HSE06 run on lithium oxide [Pn-3m] finished: calculated min. direct gap = 4.624 eV
LAK run on TaVWN3 [Amm2] finished: calculated bandgap = 0.0 eV
PET-OMAD-S (machine-learned potential) run on In6PAs5 [P3m1] finished: VRH shear modulus G = 26.35 GPa, E_VRH = 68.19 GPa, C11 = 96.56 GPa, C12 = 37.29 GPa, C13 = 31.29 GPa, C33 = 103.3 GPa
PBEsol run on InScN2 [P3m1] finished: εs = 13